Computed values

tetragonal AlYO2S in P4mm, tetragonal (fixed BiAlO2S cell) was studied in HSE06 hybrid DFT, where its frequency of the lowest Γ-point optical mode (negative values denote imaginary frequencies) equals 186.0 cm^-1.
hexagonal YHBrI in P63mc, hexagonal was studied in HSE06+D3, where its frequency of the lowest Γ-point optical mode (negative values denote imaginary frequencies) equals 11.22 cm^-1.